DFT results

The reaction 2 P (top layer) → P2(g) + a dimer vacancy (desorption of a group V dimer) at the two atoms of one dimer (bare P and bare P) on clean 2×1 Si(001) with all top-layer sites occupied by phosphorus (2.36 nm² supercell) was studied in rev-vdW-DF2//r2SCAN+rVV10 (remark: not checked against measurements; for the first to leave a perfect terrace), where its reaction energy with products at infinite separation equals 5.73 eV.
The reaction C5H7O2* + H2O → Hacac + OH* at a full inhibitor layer of acetylacetone (enol) (bound by Hacac + OH* → C5H7O2* + H2O; 2.8 per nm²) on Cu₂O(100) with 5.6 bridging OH/nm² (model of native copper oxide) (supercell area 1.43 nm², p_gas = 10 Pa) was studied in transition-state theory on HSE06-D3(BJ)//r2SCAN+rVV10 (remark: r2SCAN+rVV10 missed its lab check on layers' densities and losses; a higher saddle may lie on the way; the saddle covers only part of the step; the top comes before the co-reactant splits), where its Arrhenius activation energy referenced to the adsorbed state at 250 °C equals 1.12 eV, its lg(k/s⁻¹) for the reaction starting from the adsorbed state, 250 °C equals 1.8, its lg(k_rev/s⁻¹), T = 250 °C equals 2.6 and its log10 of the reaction probability per impingement at T = 250 °C equals -11.1.
The etch step (*O)3SiF + H2O(g) → (*O)2SiF(OH) + *OH (H2O breaking the Si-O back bond) on amorphous SiO₂ surface with 4.1 OH nm⁻² (one Si at the site coordinated before the step to F at 1.59 Å and O at 1.60, 1.63 and 1.63 Å, 1.45 nm² simulation cell) was studied in r2SCAN+rVV10 (remark: one patch of a glass that a learned potential made; one site of one small amorphous model; the reference surface relaxed to a lower form; the surface is metastable, as it has a lower form), where its ZPE(TS) − ZPE(adsorbed state) equals -0.04 eV, its zero-point contribution to the energy of the transition state above the separated reactants equals 0.06 eV, its zero-point energy contribution to the adsorption energy prior to reaction equals 0.1 eV and its difference in zero-point vibrational energy between the product and the separated reactants equals 0.08 eV.
H₃PO₄-mediated Si–N bond cleavage in the Si(NHSiH₃)F₂-NHSiH₃ cluster model of SiN_x in water (3 additional explicit water molecules, 1 M etchant, associative pathway, not the lowest path found) was studied in LC-ωPBE-D3(BJ)/SMD//B3LYP-D4 (remark: this method missed its lab check; ωB97M-V's Si-N barriers are far below those from measured etch rates), where its overall free-energy barrier ΔG‡ (25 °C, largest climb from the reactants or any earlier minimum) equals 35.9 kJ/mol.
Within detailed balance with unit sticking on r2SCAN+rVV10//rev-vdW-DF2, IrF₃ adsorbed on the Al/Ir termination of IrAl(110) (remark: the same calculation in rev-vdW-DF2 missed its lab check on binding energies) is found to have a base-10 logarithm of the desorption rate constant in s⁻¹ at 200 °C of -39.2, a base-10 logarithm of the desorption rate constant in s⁻¹ at 300 °C of -29.1 and a base-10 logarithm of the desorption rate constant in s⁻¹ at 400 °C of -22.1.
Within ωB97M-V//r2SCAN+rVV10, hexafluorobutadiene adsorbed on hydroxylated hexagonal La2O3(0001), with 10.0 OH per nm² (non-dissociative adsorption, θ = 0.83 nm⁻²) (remark: not checked against measurements; one of several forms of this termination; the surface is metastable, as it has a lower form; a bond of the surface opens) is found to have an E_ads (negative for stable adsorption) of -1.66 eV.
Within r2SCAN+rVV10, wurtzite GaN with In on 25% of the cation sites (stress-free, one quasi-random Ga36In12N48 cell) (remark: not checked against measurements) is found to have a unit-cell dimension a of 3.266 Å and a cell length c of 5.302 Å.
An In atom (with a share of the trapped electrons; neighbours O at 2.13, 2.17 and 2.17 Å; nearest metal Ga at 2.63 Å; 3.52 Å from the defect) at interstitial H (charge -1; as a hydroxyl; nearest metals Zn at 2.6 Å, Ga at 2.6 Å, Ga at 2.7 Å, In at 3.3 Å and In at 3.3 Å) in amorphous phase of In-Ga-Zn-O with 1:3:2 cation stoichiometry was studied in HSE06 on r2SCAN geometries (remark: such values missed their lab check, which had only other elements; a learned potential made the glass; metals trap two of the electrons, and in HSE06 such forms are almost never as stable as charge +1), where its C_Q(¹¹⁵In) equals -362 MHz and its quadrupolar asymmetry parameter η_Q equals 0.74.
Within r2SCAN-D4//ωB97X-D3(BJ), gaseous [AlF3]2 (name: aluminium trifluoride dimer) is found to have an AIE of 13.18 eV.
Within DFT-LDA, Pca2₁ ZrO₂ with Lu on 12.5% and Ta on 12.5% of the cation sites (zero stress, single Zr₂₄Lu₄Ta₄O₆₄ SQS, homogeneous polarization switching via Pbcm, O ions crossing the cation planes) (remark: not checked against measurements) is found to have a switching barrier E_b of 132.8 meV per formula unit, an end-point energy difference of the switching path (final minus initial) at fixed dopant arrangement of -0.5 meV per formula unit and a spontaneous polarisation along c, taken as half the switched charge of 66.1 μC/cm².
the gas-phase reaction Ru(tmm)(CO)2 + Si(OH)(CH3)(OSiH3)2 → RuH(OSi(CH3)(OSiH3)2)(tmm)(CO)2 (second reactant: a molecular model of a silanol beside a methyl; surface modeled: a low-k organosilicate; tmm: trimethylenemethane) was studied in PBE0-D3(BJ)//ωB97X-D3(BJ) (remark: not checked against measurements; the saddle lies below the product), where its 298 K activation enthalpy for the singlet channel measured from the separated-reactant asymptote equals 67.1 kJ/mol.
Within r2SCAN + Landauer transport, the bcc Mo(110) / 7.2 F atoms per nm² / hcp Ru(0001) junction (listed from the bottom up, matched at 14:15 surface cells, strained by up to 1.4%, each crystal's close-packed rows turned from the last one's by 11°) (remark: this method missed its lab check on sharp joins of pure metals; an idealized interface) is found to have an areal resistance of 1.14 fΩ m², an electron reflection coefficient R (mean), bottom Mo side incidence of 54.5 %, a mean electron reflectivity seen from the upper Ru of 67.8 % and a specific Landauer conductance (per unit area) of 0.5369 ×10¹⁵ S/m².